{"compound": "ZrSi2", "space_group": "Cmcm", "system": "dissolved V, rich limits set by the pure elements or spontaneous vacancies, ignoring other compounds", "method": "PBEsol on r²SCAN geometries", "remark": "the same calculation in r2SCAN missed its lab check; this route is in doubt", "activation energy for Zr-vacancy-mediated diffusion at equilibrium under Zr-rich conditions, referenced to the most stable site [eV]": 9.68, "equilibrium activation energy Q for diffusion via Zr vacancies in the Si-rich limit, measured from its lowest-energy site [eV]": 5.79}
{"compound": "o-hafnia", "space_group": "Pca2_1, no. 29", "system": "titanium on the hafnium site neighboring an oxygen vacancy, charge -2, spin 1, on the O site with 4 Hf at a mean 2.18 Å, about C1 symmetry, nucleus: Ti with 6 O at 2.19 to 2.36 Å, part of the defect and with the most spin", "method": "HSE06", "remark": "transition-metal guests' couplings missed their lab check; much of the isotropic part may be the PAW potential's error; the electron may be partly the host's own; the orbital term is left out, and may be large", "A_iso(⁴⁷Ti) [MHz]": 32.8}
{"compound": "MgZn7Se8", "space_group": "F-43m, no. 216", "system": "gold on the zinc site, ordered alloy, Wyckoff position 4b, coordinated by 4 Se at an average distance of 2.47 Å", "method": "DD-RSH-CAM", "remark": "spin-orbit coupling matters here, and is left out; a charge may not be stable; less sure for a partly filled d or f shell; this method missed its lab check", "trap level Et − Ev (+1/0) [eV]": 0.36, "trap depth Ec − Et (+1/0) [eV]": 2.84, "trap level Et − Ev (0/-1) [eV]": 1.11, "trap depth Ec − Et (0/-1) [eV]": 2.09}
{"compound": "α-cristobalite SiO2(101) with 4.9 single silanols per nm²", "system": "band of the O-H stretch of weakly hydrogen-bonded OH bonded to Si (the lower in wavenumber of 2 such; one mode per cell) at the reacting site before the step O-H* + Hf(NEtMe)4 → O-Hf(NEtMe)3* + HNEtMe, 1.6 nm² cell", "method": "PBEsol", "⟨d⟩ of the stretching bonds [Å]": 0.984}
{"compound": "(111) face of bare rhodium", "system": "ordered monolayer of the phosphonic acid C8H19O3P (R-PO(OH)2 → RPO3H* + ½ H2, R = octyl), Γ = 4.02 molecules nm⁻², 1/cell", "method": "rev-vdW-DF2", "N_gauche in the tails [per cell]": 0, "mean count of surface attachment bonds [per molecule]": 2, "average adsorbate–substrate bond length d(O–Rh) [Å]": 2.13}
{"compound": "ScAl7N8", "space_group": "Cm, no. 8", "system": "platinum on the aluminum site, ordered compound, not a random alloy, Wyckoff site 2a, 4 × N at d_avg = 1.91 Å", "method": "DD-RSH-CAM", "remark": "spin-orbit coupling matters here, and is left out; less sure for a partly filled d or f shell", "trap level Et − Ev (+2/+1) [eV]": 1.24, "trap depth Ec − Et (+2/+1) [eV]": 4.77, "trap level Et − Ev (+1/0) [eV]": 2.17, "trap depth Ec − Et (+1/0) [eV]": 3.84, "trap level Et − Ev (0/-1) [eV]": 3.09, "trap depth Ec − Et (0/-1) [eV]": 2.92}
{"compound": "bixbyite In2O3", "space_group": "Ia-3", "system": "Mo on In's site next to interstitial H, on the In site with 6 O neighbours at a mean 2.19 Å, net spin 1 μB at charge +3 and 2 μB at charge +2", "method": "HISS", "remark": "the pair isn't bound at some charges; the host also self-traps holes; such barriers missed their lab check, and real ones can be far lower", "Eb (Marcus), hole capture, q = +2 [eV]": 0.23}
{"compound": "gas-phase dissociation SbH2(OtBu) → SbH(OtBu) + H", "method": "r²SCAN-D4//ωB97X-D3(BJ)", "remark": "not checked against measurements", "dissociation energy at 0 K [eV]": 2.60}